Calculated properties

ordered Ge₀.₆₂₅Si₀.₃₇₅ in No. 156 (-3.6% uniaxial strain along [0001]) was studied in DFT (PBEsol), where its energy relative to the unstrained cell equals 14.62 meV/atom and its uniaxial stress, positive in tension equals -5.882 GPa.

MgO in Fm-3m (+3% biaxial strain in the (111) plane) was studied in DFT-LDA, where its energy relative to the unstrained cell equals 19.53 meV/atom and its mean in-plane stress, positive in tension equals 10.74 GPa.